Calculated properties

Task: estimate the MACE-MPA-0 (machine-learned potential) result for orthorhombic TiV<sub>2</sub>CrN<sub>4</sub> (Imma, orthorhombic) (Imma-type order, 62% pairs of dissimilar atoms).
Answer: transverse sound velocity v<sub>t</sub> of the polycrystalline aggregate 4.005 km s⁻¹ and θ<sub>D</sub>^el 650.2 K